First-principles data

PBEsol gives the (110) tetragonal Ni4Cu surface (I4/m, no. 87) (3.9-Å-thick slab) a mean nearest-neighbor separation of 2.345 Å, a slab thickness between the outermost nuclei of 2.857 Å and a min. internuclear distance of 2.333 Å.
r²SCAN predicts that the (010) monoclinic In4GaAs4Sb surface (Cm, no. 8) (4.3-Å-thick slab) has a mean nearest-neighbor separation of 2.543 Å, a slab thickness between the outermost nuclei of 3.533 Å and a min. internuclear distance of 2.393 Å.
HSE06 predicts that the (110) surface of RbAlO2 (I-42d) (11.9 Å film) has a mean nearest-neighbor separation of 2.006 Å, a slab thickness between the outermost nuclei of 10.99 Å and a min. internuclear distance of 1.661 Å.
HSE06 predicts that the (010) monoclinic SrCF surface (C2/m, no. 12) (8.1-Å-thick slab) has a mean nearest-neighbor separation of 2.008 Å, a slab thickness between the outermost nuclei of 6.211 Å and a min. internuclear distance of 1.245 Å.
r2SCAN+D3(BJ) gives a sheet of Sn4PtS5Se5 (Cm) (1 layer) a mean nearest-neighbor separation of 2.552 Å, a thickness t measured between outermost atomic centres of 3.458 Å, a unit-cell parameter a of 3.716 Å and a b-axis lattice constant of 31.98 Å.
r²SCAN gives the (010) surface of In3NAsSb (Cm) (4.1 Å film) a mean nearest-neighbor separation of 2.284 Å, a slab thickness between the outermost nuclei of 3.603 Å and a min. internuclear distance of 2.070 Å.
r²SCAN predicts that the (10-10) hexagonal Sr6SiSn2 surface (P-62m, no. 189) (14.9-Å-thick slab) has a mean nearest-neighbor separation of 3.316 Å, a slab thickness between the outermost nuclei of 14.38 Å and a min. internuclear distance of 3.160 Å.
r²SCAN predicts that the (110) cubic Sc2PtPd surface (Fm-3m, no. 225) (9.2-Å-thick slab) has a mean nearest-neighbor separation of 2.746 Å, a slab thickness between the outermost nuclei of 7.010 Å and a min. internuclear distance of 2.657 Å.
r²SCAN gives the (10-11) surface of Ti3Al (P63/mmc) (6.7 Å film) a mean nearest-neighbor separation of 2.726 Å, a slab thickness between the outermost nuclei of 6.046 Å and a min. internuclear distance of 2.694 Å.
PBEsol gives the (11-20) rhombohedral Y5CN4 surface (R-3m, no. 166) (6.9-Å-thick slab) a mean nearest-neighbor separation of 2.242 Å, a slab thickness between the outermost nuclei of 5.154 Å and a min. internuclear distance of 2.215 Å.
PBEsol gives the (11-20) hexagonal CoCuSn2 surface (P-6m2, no. 187) (6.0-Å-thick slab) a mean nearest-neighbor separation of 2.502 Å, a slab thickness between the outermost nuclei of 3.985 Å and a min. internuclear distance of 2.340 Å.
HSE06 predicts that the (010) monoclinic Sr2CdTeO6 surface (C2/m, no. 12) (11.5-Å-thick slab) has a mean nearest-neighbor separation of 2.062 Å, a slab thickness between the outermost nuclei of 10.90 Å and a min. internuclear distance of 1.846 Å.